Relaxed structures from a DFT study of Bi on Zn's site in MgZn3Se4 (P-43m)

They can include metastable forms and reference structures, such as a clean host or a free molecule. Learned potentials proposed many of the starting structures, and made any amorphous part.

A periodic cell (BiMg6Se24Zn17, charge +3), relaxed in r2SCAN with forces of up to 0.14 eV/Å left:
48
Lattice="-5.7376 -5.7376 5.7376 -5.7376 5.7376 5.7376 -5.7376 0 -11.4751" pbc="T T T"
Se -7.327 1.358 -7.103
Zn -8.523 -2.784 -5.834
Mg -5.65 -0.075 -5.651
Zn -8.692 2.95 -5.643
Se -9.887 -4.376 -4.368
Se -7.215 -1.486 -4.258
Se -10.025 1.459 -4.251
Bi -11.478 -2.861 -2.868
Zn -2.868 -0.011 -2.872
Zn -8.498 0.096 -2.942
Zn -11.476 2.897 -2.87
Zn -5.721 2.86 -2.843
Se -7.191 -4.255 -1.476
Se -4.262 -1.455 -1.474
Se -12.93 1.461 -1.486
Se -7.198 1.485 -1.452
Se -10.007 4.244 -1.459
Se -9.881 -1.369 -1.364
Mg -5.73 -0.008 -0.013
Zn -8.589 2.867 0.027
Zn -8.5 -2.969 0.111
Mg -11.526 0.084 0.093
Se -10.011 -4.258 1.488
Se -12.934 -1.479 1.479
Se -7.202 -1.444 1.475
Se -9.986 1.481 1.484
Se -4.287 1.478 1.477
Se -7.214 4.278 1.472
Zn -2.963 -0.097 2.742
Zn -5.756 -2.876 2.839
Zn -8.608 -0.002 2.87
Zn -11.434 2.875 2.883
Zn -5.779 2.871 2.853
Zn -14.252 -0.096 2.998
Se -7.198 -4.263 4.248
Se -4.285 -1.476 4.261
Se -10.013 -1.448 4.266
Se -7.229 1.48 4.255
Se -4.263 4.249 4.258
Zn -8.719 -2.986 5.619
Mg -5.697 0.08 5.651
Zn -8.627 2.868 5.708
Mg -5.821 5.662 5.657
Mg -11.485 -0.008 5.75
Se -7.341 -1.377 7.101
Se -10.019 1.486 7.189
Se -7.21 4.244 7.197
Zn -8.719 0.095 8.678

A periodic cell (BiMg6Se24Zn17, charge +1), relaxed in r2SCAN:
48
Lattice="-5.7376 -5.7376 5.7376 -5.7376 5.7376 5.7376 -5.7376 0 -11.4751" pbc="T T T"
Se -7.407 1.267 -7.012
Zn -8.535 -2.835 -5.795
Zn -8.692 2.899 -5.671
Mg -5.7 -0.06 -5.647
Se -9.815 -4.472 -4.447
Se -7.219 -1.488 -4.226
Se -10.042 1.473 -4.225
Bi -11.472 -2.874 -2.862
Zn -2.879 -0.022 -2.855
Zn -8.526 0.09 -2.885
Zn -11.488 2.9 -2.861
Zn -5.73 -2.862 -2.822
Se -7.211 -4.263 -1.453
Se -12.925 1.469 -1.496
Se -7.175 1.523 -1.457
Se -10.013 4.276 -1.461
Se -4.288 -1.445 -1.44
Se -9.811 -1.271 -1.259
Mg -5.756 0.017 0.011
Zn -8.606 2.885 0.006
Zn -8.516 -2.895 0.1
Mg -11.503 0.089 0.081
Se -9.989 -4.269 1.483
Se -12.919 -1.502 1.452
Se -1.487 -1.461 1.479
Se -7.186 -1.428 1.524
Se -10.004 1.523 1.496
Se -4.284 1.479 1.473
Se -7.214 4.292 1.463
Zn -2.972 -0.074 2.833
Zn -5.767 2.877 2.841
Zn -11.449 -2.869 2.859
Zn -5.78 -2.87 2.9
Zn -14.259 -0.083 2.919
Zn -8.62 0.035 2.876
Se -10.047 -1.425 4.236
Se -4.277 4.25 4.247
Se -7.241 -4.268 4.277
Se -4.313 -1.496 4.304
Se -7.234 1.522 4.257
Zn -8.71 -2.888 5.657
Mg -5.731 0.093 5.676
Zn -8.632 2.885 5.749
Mg -5.792 5.679 5.673
Mg -11.48 0.017 5.753
Se -7.412 -1.276 7.023
Se -10.054 1.52 7.216
Zn -8.702 0.081 8.639

A periodic cell (BiMg6Se24Zn17, charge -1), relaxed in r2SCAN with forces of up to 0.12 eV/Å left:
48
Lattice="-5.7376 -5.7376 5.7376 -5.7376 5.7376 5.7376 -5.7376 0 -11.4751" pbc="T T T"
Se -7.525 1.231 -7.037
Zn -8.555 -2.78 -5.789
Mg -5.655 0.079 -5.777
Zn -8.715 2.916 -5.759
Se -9.711 -4.505 -4.464
Se -7.169 -1.42 -4.283
Se -10.078 1.526 -4.285
Se -4.242 1.392 -4.136
Zn -8.495 0.193 -2.984
Zn -11.491 2.907 -2.859
Zn -5.74 -2.8 -2.843
Zn -2.85 -0.038 -2.751
Bi -10.968 -3.196 -2.334
Se -12.968 1.516 -1.521
Se -7.13 1.59 -1.485
Se -9.965 4.274 -1.501
Se -4.316 -1.442 -1.391
Se -9.618 -0.969 -1.198
Zn -8.974 -3.235 -0.33
Mg -5.882 -0.03 0.049
Mg -0.045 0 0.004
Mg -11.496 0.15 0.009
Zn -8.612 2.872 0.001
Se -12.826 -1.566 1.344
Se -4.355 1.464 1.439
Se -7.31 -1.545 1.469
Se -1.516 -1.445 1.485
Se -10.016 1.558 1.518
Se -7.229 4.291 1.495
Zn -14.156 -0.149 2.828
Zn -3.048 -0.068 2.823
Zn -8.58 0.006 2.832
Zn -11.377 -2.822 2.872
Zn -5.858 -2.811 2.901
Zn -5.759 2.866 2.865
Se -12.872 1.41 4.219
Se -4.378 -1.481 4.322
Se -10.024 -1.386 4.265
Se -7.242 1.514 4.265
Se -7.251 -4.241 4.35
Zn -8.684 -2.792 5.76
Mg -11.47 0.02 5.793
Mg -5.855 0.016 5.774
Zn -8.647 2.869 5.753
Se -7.376 -1.373 7.16
Se -10.09 1.559 7.244
Zn -8.68 0.051 8.54
Se -10.064 -1.431 9.975

A periodic cell (BiMg6Se24Zn17, charge -3), relaxed in r2SCAN with forces of up to 0.20 eV/Å left:
48
Lattice="-5.7376 -5.7376 5.7376 -5.7376 5.7376 5.7376 -5.7376 0 -11.4751" pbc="T T T"
Se -7.451 1.331 -7.26
Zn -8.574 -2.972 -5.767
Mg -5.73 0.187 -5.826
Zn -8.581 2.9 -5.823
Mg -11.454 5.638 -5.748
Se -9.947 -4.41 -4.446
Se -7.167 -1.431 -4.388
Se -10.065 1.536 -4.355
Se -4.279 1.306 -4.052
Zn -8.347 0.338 -3.119
Zn -5.813 -2.846 -2.884
Zn -11.497 2.877 -2.864
Zn -2.94 -0.129 -2.668
Bi -10.924 -2.445 -1.775
Se -7.033 1.878 -1.565
Se -7.222 -4.3 -1.476
Se -12.892 1.42 -1.521
Se -10.06 4.322 -1.492
Se -4.425 -1.533 -1.335
Se -8.898 -0.623 -1.064
Mg -11.34 -0.158 -0.153
Zn -8.93 -3.083 -0.092
Mg -6.245 -0.111 -0.129
Zn -8.671 2.902 -0.038
Se -4.492 1.325 1.32
Se -12.961 -1.407 1.414
Se -10.062 1.509 1.479
Se -7.279 4.267 1.524
Se -7.29 -1.644 1.632
Zn -11.318 -2.636 2.72
Zn -3.06 -0.064 2.775
Zn -14.359 0.005 2.794
Zn -8.581 0.042 2.843
Zn -5.744 2.806 2.802
Zn -5.818 -2.933 3.013
Se -4.305 4.229 4.17
Se -4.313 -1.53 4.309
Se -9.988 -1.344 4.284
Se -7.215 1.486 4.292
Se -7.277 -4.361 4.387
Zn -8.732 -2.884 5.758
Mg -5.822 -0.085 5.784
Mg -11.548 -0.002 5.77
Zn -8.699 2.793 5.782
Se -7.321 -1.548 7.146
Se -7.278 4.224 7.184
Se -10.088 1.439 7.28
Zn -8.57 -0.058 8.535

A periodic cell (BiMg6Se24Zn17, charge -2, atomic moments summing to 0.7 μB), relaxed in r2SCAN with forces of up to 0.16 eV/Å left:
48
Lattice="-5.7376 -5.7376 5.7376 -5.7376 5.7376 5.7376 -5.7376 0 -11.4751" pbc="T T T"
Se -10.058 -1.538 -7.144
Se -7.551 1.22 -7.143
Mg -5.69 0.142 -5.816
Zn -8.677 2.871 -5.785
Zn -8.554 -2.911 -5.744
Mg -11.459 5.728 -5.705
Se -9.919 -4.333 -4.363
Se -7.146 -1.424 -4.338
Se -10.087 1.51 -4.292
Se -4.251 1.375 -4.112
Zn -8.436 0.226 -3.041
Zn -5.759 -2.813 -2.865
Zn -11.506 2.9 -2.847
Zn -2.897 -0.079 -2.732
Bi -11.158 -2.634 -1.864
Se -12.925 1.444 -1.518
Se -7.082 1.719 -1.547
Se -10.001 4.311 -1.515
Se -4.357 -1.48 -1.362
Se -9.138 -0.807 -1.019
Zn -9.015 -3.274 -0.36
Mg -11.37 -0.012 -0.116
Mg -6.031 -0.056 -0.013
Zn -8.64 2.885 -0.031
Se -12.903 -1.478 1.346
Se -4.417 1.415 1.385
Se -1.517 -1.481 1.456
Se -10.033 1.539 1.497
Se -7.253 4.279 1.498
Se -7.239 -1.58 1.597
Zn -14.29 -0.032 2.744
Zn -11.367 -2.714 2.789
Zn -3.086 -0.113 2.768
Zn -8.553 0.032 2.832
Zn -5.748 2.86 2.848
Zn -5.809 -2.887 2.976
Se -12.902 1.4 4.203
Se -4.308 4.281 4.226
Se -10.01 -1.353 4.256
Se -7.217 1.512 4.282
Se -7.256 -4.323 4.357
Zn -8.714 -2.855 5.705
Mg -11.505 0.011 5.78
Mg -5.823 -0.041 5.751
Zn -8.665 2.828 5.773
Se -7.348 -1.484 7.094
Se -10.068 1.479 7.263
Zn -8.602 -0.04 8.524

A periodic cell (BiMg6Se24Zn17, atomic moments summing to 0.7 μB), relaxed in r2SCAN with forces of up to 0.10 eV/Å left:
48
Lattice="-5.7376 -5.7376 5.7376 -5.7376 5.7376 5.7376 -5.7376 0 -11.4751" pbc="T T T"
Se -7.551 1.239 -7.014
Zn -8.535 -2.799 -5.818
Mg -5.737 0.005 -5.737
Zn -8.729 2.931 -5.708
Se -9.754 -4.525 -4.557
Se -10.078 1.502 -4.255
Se -7.206 -1.46 -4.245
Zn -2.893 -0.001 -2.871
Zn -8.524 0.152 -2.938
Zn -11.5 2.907 -2.866
Zn -5.751 -2.845 -2.829
Bi -11.071 -3.243 -2.47
Se -7.232 -4.256 -1.471
Se -4.297 -1.435 -1.454
Se -12.948 1.487 -1.528
Se -7.161 1.564 -1.483
Se -10.004 4.289 -1.491
Se -9.721 -1.131 -1.233
Mg -5.791 0.019 -0.009
Mg -11.513 0.115 0.04
Zn -8.621 2.889 -0.006
Zn -8.522 -2.831 0.077
Se -9.988 -4.255 1.446
Se -12.881 -1.526 1.41
Se -4.324 1.483 1.438
Se -1.522 -1.442 1.486
Se -10.016 1.536 1.506
Se -7.23 4.287 1.466
Se -7.17 -1.429 1.554
Zn -3.053 -0.07 2.823
Zn -5.769 2.864 2.849
Zn -5.789 -2.909 2.922
Zn -11.406 -2.847 2.852
Zn -14.243 -0.09 2.852
Zn -8.62 0.046 2.888
Se -4.32 4.275 4.226
Se -7.291 -4.259 4.292
Se -4.364 -1.506 4.308
Se -10.029 -1.415 4.257
Se -7.23 1.514 4.283
Mg -11.502 0.021 5.742
Zn -8.644 2.893 5.746
Mg -5.829 5.696 5.67
Zn -8.656 -2.804 5.752
Mg -5.82 0.005 5.767
Se -7.303 -1.426 7.197
Se -10.063 1.512 7.206
Zn -8.665 0.021 8.559

A periodic cell (BiMg6Se24Zn17, charge +2, atomic moments summing to 0.7 μB), relaxed in r2SCAN with forces of up to 0.14 eV/Å left:
48
Lattice="-5.7376 -5.7376 5.7376 -5.7376 5.7376 5.7376 -5.7376 0 -11.4751" pbc="T T T"
Se -7.368 1.315 -7.059
Zn -8.525 -2.799 -5.819
Mg -5.677 -0.075 -5.656
Zn -8.689 2.937 -5.656
Se -9.847 -4.421 -4.416
Se -7.213 -1.496 -4.238
Se -10.027 1.462 -4.245
Bi -11.477 -2.876 -2.868
Zn -2.87 -0.015 -2.871
Zn -8.514 0.082 -2.915
Zn -11.477 2.889 -2.869
Se -7.206 -4.262 -1.464
Se -4.265 -1.458 -1.465
Se -12.927 1.462 -1.493
Se -7.187 1.493 -1.459
Se -10.007 4.254 -1.465
Se -9.853 -1.335 -1.325
Mg -5.734 -0.002 -0.008
Zn -8.597 2.865 0.015
Zn -8.508 -2.927 0.106
Mg -11.509 0.079 0.081
Se -10.001 -4.265 1.477
Se -12.924 -1.488 1.466
Se -7.185 -1.443 1.493
Se -9.99 1.49 1.491
Se -4.27 1.474 1.463
Se -7.214 4.277 1.464
Zn -2.958 -0.089 2.783
Zn -5.767 2.863 2.833
Zn -11.456 -2.878 2.874
Zn -5.758 -2.878 2.861
Zn -8.607 -0.002 2.869
Zn -11.445 2.863 2.902
Zn -14.26 -0.087 2.956
Se -10.031 -1.445 4.246
Se -7.224 1.492 4.246
Se -4.266 4.241 4.24
Se -7.211 -4.268 4.259
Se -4.294 -1.489 4.274
Zn -8.704 -2.931 5.628
Mg -11.482 -0.003 5.747
Mg -5.71 0.079 5.659
Zn -8.621 2.866 5.721
Mg -5.8 5.662 5.659
Se -7.365 -1.337 7.064
Se -10.029 1.493 7.196
Se -7.211 4.253 7.204
Zn -8.704 0.082 8.653

A periodic cell (BiMg6Se24Zn17, charge -1), relaxed in r2SCAN with forces of up to 0.11 eV/Å left:
48
Lattice="-5.7376 -5.7376 5.7376 -5.7376 5.7376 5.7376 -5.7376 0 -11.4751" pbc="T T T"
Se -7.638 1.255 -7.03
Mg -5.663 0.173 -5.863
Zn -8.578 -2.76 -5.787
Zn -8.784 2.958 -5.753
Se -9.747 -4.489 -4.49
Se -7.174 -1.371 -4.325
Se -10.123 1.527 -4.285
Zn -8.542 0.17 -2.996
Zn -5.792 -2.77 -2.861
Zn -11.54 2.904 -2.87
Zn -2.912 0.001 -2.776
Bi -11.021 -3.26 -2.31
Se -7.211 -4.246 -1.501
Se -13.014 1.522 -1.527
Se -7.196 1.59 -1.495
Se -10.016 4.266 -1.51
Se -4.35 -1.424 -1.409
Se -9.703 -1.009 -1.22
Zn -8.753 -2.956 -0.074
Mg -5.892 0.013 0.014
Mg -0.101 0.034 0.007
Mg -11.559 0.142 0.011
Zn -8.661 2.894 -0.002
Se -12.899 -1.535 1.373
Se -4.401 1.503 1.424
Se -7.292 -1.485 1.504
Se -1.561 -1.419 1.487
Se -10.071 1.565 1.508
Se -7.284 4.32 1.478
Se -10.003 -4.284 1.563
Zn -8.657 0.039 2.845
Zn -3.114 -0.041 2.812
Zn -11.444 -2.825 2.852
Zn -5.876 -2.843 2.924
Zn -14.241 -0.095 2.856
Zn -5.817 2.897 2.852
Se -10.093 -1.37 4.248
Se -4.401 4.334 4.234
Se -7.318 -4.219 4.349
Se -4.423 -1.475 4.317
Se -7.289 1.53 4.257
Zn -8.727 -2.734 5.755
Mg -5.904 0.024 5.773
Mg -11.535 0.053 5.764
Zn -8.678 2.897 5.75
Se -7.418 -1.352 7.174
Se -10.137 1.572 7.22
Zn -8.74 0.066 8.539

A periodic cell (BiMg6Se24Zn17, charge -1), relaxed in r2SCAN with forces of up to 0.11 eV/Å left:
48
Lattice="-5.7376 -5.7376 5.7376 -5.7376 5.7376 5.7376 -5.7376 0 -11.4751" pbc="T T T"
Se -10.022 -1.536 -7.164
Se -7.41 1.273 -7.061
Mg -5.676 -0.073 -5.785
Zn -8.773 2.762 -5.671
Zn -8.61 -2.909 -5.642
Se -9.855 -4.404 -4.263
Se -7.145 -1.478 -4.258
Se -10.107 1.348 -4.183
Zn -5.717 2.787 -3.022
Zn -2.804 -0.111 -2.898
Zn -8.5 -0.004 -2.869
Zn -11.48 2.908 -2.858
Bi -12.022 -2.261 -2.662
Zn -14.074 -0.252 -2.556
Se -4.222 -1.526 -1.477
Se -7.119 1.471 -1.5
Se -9.927 4.249 -1.522
Se -12.907 1.592 -1.415
Se -9.699 -1.367 -1.265
Mg -11.523 -0.064 -0.091
Zn -8.586 2.82 -0.05
Zn -8.435 -2.992 0.027
Mg -5.712 -0.058 -0.036
Mg -17.14 0.015 0.045
Se -9.925 -4.368 1.419
Se -12.942 -1.602 1.374
Se -10.014 1.443 1.401
Se -4.251 1.418 1.426
Se -7.161 4.242 1.368
Se -7.136 -1.5 1.487
Zn -14.202 -0.07 2.795
Zn -2.928 -0.13 2.84
Zn -8.618 -0.029 2.791
Zn -5.746 2.848 2.779
Zn -5.701 -2.915 2.861
Zn -11.425 2.827 2.853
Se -10.069 -1.529 4.087
Se -7.17 -4.36 4.227
Se -7.229 1.492 4.151
Se -12.815 1.382 4.264
Se -4.359 4.171 4.298
Zn -8.702 -3.008 5.515
Mg -5.761 0.024 5.612
Mg -11.297 -0.029 5.754
Zn -8.609 2.777 5.771
Se -7.71 -1.133 6.646
Se -7.196 4.255 7.173
Se -9.945 1.435 7.318

A periodic cell (BiMg6Se24Zn17, charge -1), relaxed in r2SCAN with forces of up to 0.13 eV/Å left:
48
Lattice="-5.7376 -5.7376 5.7376 -5.7376 5.7376 5.7376 -5.7376 0 -11.4751" pbc="T T T"
Se -7.598 1.232 -7.035
Mg -5.611 0.158 -5.877
Zn -8.53 -2.789 -5.786
Zn -8.746 2.926 -5.754
Se -9.71 -4.506 -4.483
Se -7.119 -1.396 -4.333
Se -10.082 1.494 -4.282
Zn -8.488 0.144 -3.003
Zn -5.743 -2.799 -2.868
Zn -11.493 2.874 -2.865
Zn -2.865 -0.033 -2.785
Bi -10.976 -3.292 -2.298
Se -7.165 -4.272 -1.504
Se -12.97 1.49 -1.527
Se -7.145 1.561 -1.499
Se -9.967 4.24 -1.511
Se -4.307 -1.449 -1.413
Se -9.635 -1.046 -1.221
Zn -8.665 -2.968 -0.046
Mg -5.848 -0.015 0.012
Mg -0.062 0.004 0.018
Mg -11.501 0.107 0
Zn -8.609 2.864 -0.01
Se -12.858 -1.559 1.364
Se -4.367 1.476 1.427
Se -7.24 -1.498 1.524
Se -1.526 -1.444 1.505
Se -10.021 1.536 1.5
Se -7.234 4.29 1.474
Se -9.951 -4.303 1.559
Zn -11.402 -2.845 2.847
Zn -3.089 -0.063 2.824
Zn -5.835 -2.873 2.942
Zn -14.198 -0.118 2.852
Zn -8.621 0.024 2.86
Zn -5.775 2.872 2.86
Se -4.359 4.312 4.238
Se -4.383 -1.506 4.33
Se -10.05 -1.4 4.251
Se -7.247 1.508 4.269
Se -7.278 -4.258 4.35
Zn -8.687 -2.778 5.753
Mg -11.488 0.028 5.764
Mg -5.867 -0.006 5.778
Zn -8.637 2.882 5.758
Se -7.385 -1.386 7.169
Se -10.096 1.551 7.226
Zn -8.697 0.038 8.535

A periodic cell (BiMg12Se48Zn35, charge +1), relaxed in r2SCAN:
96
Lattice="5.7376 11.4751 5.7376 5.7376 5.7376 -11.4751 -5.7376 11.4751 -5.7376" pbc="T T T"
Se 4.246 12.969 -12.962
Se 1.47 15.749 -12.948
Zn 2.876 14.357 -11.471
Mg 0.026 17.142 -11.395
Zn 2.964 20.053 -11.376
Se 4.081 10.188 -10.175
Se 1.438 12.985 -10.028
Se -1.494 15.718 -9.973
Se 4.276 15.747 -10.01
Se 1.474 18.685 -9.995
Se 4.305 21.51 -9.965
Bi 5.746 8.593 -8.597
Zn 2.784 11.573 -8.569
Zn 0.014 14.368 -8.597
Zn 5.735 14.353 -8.61
Zn 2.887 17.211 -8.601
Zn -0.001 20.079 -8.588
Zn 5.735 20.06 -8.604
Zn 2.87 22.971 -8.586
Zn 5.735 25.813 -8.609
Se 1.472 9.995 -7.221
Se -1.424 12.932 -7.243
Se 4.271 12.954 -7.201
Se 7.198 15.744 -7.208
Se 1.482 15.753 -7.205
Se 4.274 18.672 -7.206
Se 1.475 21.482 -7.209
Se 7.177 21.492 -7.239
Se 4.271 24.438 -7.196
Se 4.06 7.018 -7.013
Se 7.409 10.195 -7.028
Zn -2.765 14.387 -5.82
Zn 8.527 20.043 -5.821
Zn 2.876 20.075 -5.75
Mg 0.014 11.47 -5.746
Mg 5.715 11.545 -5.661
Zn 2.858 14.346 -5.73
Zn 8.598 14.354 -5.748
Mg 0.009 17.209 -5.743
Mg 5.733 17.205 -5.736
Mg 5.734 22.955 -5.744
Zn 2.778 8.642 -5.642
Se -4.053 12.763 -4.456
Se -1.428 9.972 -4.289
Se 4.264 10.005 -4.255
Se 1.468 12.936 -4.271
Se -1.456 15.747 -4.258
Se 4.265 15.739 -4.276
Se 10.007 15.747 -4.27
Se 1.483 18.671 -4.293
Se 7.202 18.681 -4.269
Se 4.279 21.478 -4.287
Se 1.43 7.187 -4.224
Se 7.22 12.982 -4.24
Zn 2.87 5.737 -2.856
Zn 2.851 11.47 -2.855
Zn 0.023 14.341 -2.868
Zn 5.698 14.333 -2.858
Zn 8.509 17.115 -2.904
Zn 2.865 17.206 -2.881
Zn -2.766 17.318 -2.896
Zn 0.032 20.085 -2.914
Zn 5.715 20.074 -2.875
Zn 2.886 22.949 -2.893
Zn 0.004 8.616 -2.846
Zn -2.765 11.391 -2.827
Se 1.466 4.26 -1.467
Se 4.271 7.202 -1.463
Se 1.467 10.005 -1.455
Se 4.252 12.928 -1.462
Se -1.456 12.951 -1.463
Se 1.471 15.748 -1.471
Se -1.412 18.734 -1.454
Se 4.269 18.667 -1.477
Se 1.5 21.46 -1.511
Se 7.156 15.708 -1.447
Mg 0.03 5.811 -0.065
Mg -0.012 22.879 -0.077
Zn 2.882 8.616 -0.005
Mg 0.011 11.476 0.009
Mg 5.737 11.469 -0.007
Zn 2.856 14.337 -0.006
Zn 8.59 14.332 0.01
Mg 0.018 17.218 0
Mg 5.717 17.212 0.011
Zn 2.875 20.068 -0.015
Se 1.478 7.219 1.47
Se 4.275 10.008 1.463
Se 1.471 12.939 1.472
Se 7.198 12.933 1.473
Se 4.256 15.733 1.47
Se 1.473 18.695 1.466
Zn 2.862 11.459 2.854
Zn 5.731 14.339 2.857
Zn 2.866 17.212 2.852
Se 4.264 12.935 4.26

A periodic cell (BiMg12Se48Zn35, charge -1), relaxed in r2SCAN:
96
Lattice="5.7376 11.4751 5.7376 5.7376 5.7376 -11.4751 -5.7376 11.4751 -5.7376" pbc="T T T"
Se 1.497 15.732 -12.986
Zn 2.491 19.661 -11.828
Mg 5.688 11.446 -11.48
Zn -2.852 14.345 -11.486
Zn 2.866 14.337 -11.492
Mg 0.07 17.248 -11.496
Mg 5.657 22.886 -11.447
Se 4.167 10.049 -10.102
Se 4.197 21.364 -10.063
Se 1.439 12.98 -10.041
Se -1.44 15.742 -10.037
Se 4.276 15.735 -10.015
Se 7.207 18.678 -9.993
Se 1.46 18.609 -9.868
Zn 2.848 11.464 -8.716
Zn 2.932 22.896 -8.666
Zn -2.837 11.496 -8.632
Zn 5.737 14.321 -8.622
Zn 0.013 14.368 -8.646
Zn 0.013 20.09 -8.573
Zn 5.69 20.124 -8.649
Zn 8.579 22.958 -8.619
Zn 5.736 25.811 -8.619
Zn 2.921 17.176 -8.545
Bi 6.248 8.274 -8.081
Se -1.407 12.947 -7.258
Se 4.237 12.931 -7.254
Se 7.162 21.488 -7.261
Se 1.46 10.02 -7.242
Se 1.478 15.72 -7.196
Se 7.208 15.726 -7.227
Se 4.306 18.67 -7.192
Se 9.989 18.689 -7.213
Se 1.482 21.502 -7.205
Se 4.262 24.419 -7.231
Se 3.961 6.975 -6.995
Se 7.598 10.484 -6.907
Mg 0.009 11.469 -5.762
Zn 2.881 14.32 -5.758
Zn -2.782 14.382 -5.826
Mg 0.019 17.215 -5.76
Zn 2.884 20.076 -5.767
Zn 8.568 20.145 -5.773
Mg 5.738 22.961 -5.767
Zn 2.766 8.64 -5.696
Mg 5.709 11.584 -5.705
Zn 8.607 14.334 -5.748
Mg 5.741 17.18 -5.739
Se -3.975 12.713 -4.49
Se -1.379 9.888 -4.344
Se 4.29 9.99 -4.299
Se 1.483 12.926 -4.29
Se 4.26 15.72 -4.276
Se -1.447 15.759 -4.279
Se 9.998 15.76 -4.272
Se 1.487 18.682 -4.296
Se 7.184 18.679 -4.308
Se 4.279 21.484 -4.294
Se 1.448 7.173 -4.232
Se 7.218 12.985 -4.221
Zn 2.895 5.708 -2.895
Zn -2.71 11.332 -2.912
Zn 2.879 11.453 -2.894
Zn 0.03 14.339 -2.889
Zn 8.484 17.145 -2.914
Zn 2.858 17.195 -2.885
Zn 0.068 20.135 -2.906
Zn 5.74 20.076 -2.891
Zn 0.014 8.558 -2.849
Zn 5.71 14.329 -2.849
Se 1.471 4.27 -1.48
Se -1.482 7.206 -1.484
Se 4.266 7.198 -1.476
Se 1.481 9.995 -1.49
Se -1.372 12.859 -1.531
Se 4.244 12.924 -1.472
Se 1.458 15.747 -1.468
Se 4.269 18.658 -1.503
Se -1.363 18.778 -1.478
Se 1.512 21.502 -1.499
Se 7.144 15.706 -1.443
Zn 2.871 8.608 -0.027
Mg 0.042 11.451 0.017
Mg 5.746 11.486 -0.011
Zn 2.85 14.331 -0.002
Mg 5.717 17.214 0.009
Zn 2.855 20.04 -0.036
Se 1.458 7.222 1.412
Se 4.28 10.01 1.443
Se 1.44 18.666 1.431
Se 7.211 12.95 1.459
Se 4.251 15.736 1.466
Zn 2.981 5.908 2.787
Zn 2.878 11.468 2.857
Zn 5.732 14.337 2.864
Mg 5.721 11.458 5.693

A periodic cell (BiMg12Se48Zn35, atomic moments summing to 0.7 μB), relaxed in r2SCAN:
96
Lattice="5.7376 11.4751 5.7376 5.7376 5.7376 -11.4751 -5.7376 11.4751 -5.7376" pbc="T T T"
Se 1.473 15.753 -12.964
Se 4.25 12.925 -12.923
Zn 2.879 8.639 -11.458
Mg 0.002 11.482 -11.486
Zn 2.863 14.345 -11.485
Mg -0.001 17.199 -11.467
Mg 5.708 11.45 -11.449
Zn 2.973 20.101 -11.383
Se 4.225 10.02 -10.008
Se 1.468 12.958 -10.033
Se -1.467 15.732 -9.991
Se 4.266 15.753 -10.024
Se 1.476 18.698 -10.02
Se 4.343 21.512 -9.935
Zn 2.862 11.476 -8.648
Zn 0.031 14.351 -8.642
Zn 5.728 14.351 -8.619
Zn 2.87 17.217 -8.623
Zn 5.774 20.073 -8.57
Zn 8.593 22.945 -8.603
Zn 2.879 22.974 -8.593
Zn 5.73 25.825 -8.615
Bi 6.147 8.202 -8.207
Se -1.413 12.939 -7.272
Se 1.44 10.017 -7.235
Se 4.253 12.957 -7.228
Se 7.199 15.745 -7.221
Se 1.473 15.756 -7.226
Se 4.269 18.674 -7.221
Se 9.983 18.685 -7.22
Se 1.465 21.49 -7.227
Se 7.207 21.483 -7.201
Se 4.27 24.441 -7.199
Se 3.919 6.979 -6.982
Se 7.497 10.322 -6.96
Zn -2.778 14.395 -5.862
Mg -0.002 11.477 -5.75
Zn 2.858 14.348 -5.759
Mg 0.004 17.218 -5.762
Mg 5.719 17.199 -5.753
Zn 2.873 20.084 -5.771
Zn 2.864 2.873 -5.721
Zn 2.728 8.654 -5.668
Mg 5.697 11.566 -5.683
Zn 8.598 14.358 -5.749
Se -3.981 12.689 -4.576
Se -1.394 9.928 -4.294
Se 4.25 10.009 -4.283
Se 1.463 12.947 -4.283
Se 4.256 15.735 -4.28
Se -1.463 15.756 -4.28
Se 9.99 15.76 -4.266
Se 1.483 18.677 -4.306
Se 7.175 18.679 -4.303
Se 4.269 21.479 -4.302
Se 1.413 7.187 -4.219
Se 7.214 12.985 -4.238
Zn 2.867 5.733 -2.877
Zn 5.735 8.61 -2.888
Zn -2.763 11.375 -2.885
Zn 2.848 11.47 -2.872
Zn 0.003 14.34 -2.879
Zn 5.692 14.329 -2.857
Zn 8.459 17.135 -2.909
Zn 2.861 17.209 -2.886
Zn -2.764 17.348 -2.918
Zn 0.05 20.109 -2.922
Zn 5.721 20.076 -2.891
Zn 2.883 22.957 -2.9
Zn -0.012 8.565 -2.814
Se 1.453 4.276 -1.484
Se 4.27 7.214 -1.485
Se 1.459 10.009 -1.466
Se 4.237 12.927 -1.466
Se -1.472 12.953 -1.477
Se 1.46 15.748 -1.48
Se 4.266 18.665 -1.489
Se -1.395 18.763 -1.468
Se 1.506 21.465 -1.513
Se 7.133 15.69 -1.443
Zn 2.868 8.614 -0.017
Mg -0.003 11.484 -0.006
Mg 5.736 11.478 -0.016
Zn 2.851 14.345 -0.006
Mg 0.01 17.225 -0.005
Mg 5.712 17.211 0.009
Zn 2.876 20.063 -0.016
Se 1.465 7.224 1.449
Se 4.273 10.012 1.45
Se 1.463 12.941 1.464
Se 7.196 12.939 1.462
Se 4.246 15.736 1.469
Se 1.469 18.692 1.467
Zn 2.866 11.469 2.851
Zn 5.726 14.336 2.857
Mg 5.699 11.411 5.645
